ωB97M-V/SMD//B3LYP-D4 with no outer waters run on aqueous [PtCl2(OH)4]²⁻, octahedral, singlet finished: Wiberg bond order from Pt to Cl = 0.44, lowest Wiberg bond order from Pt to hydroxide = 0.45, highest Wiberg bond order from Pt to hydroxide = 0.49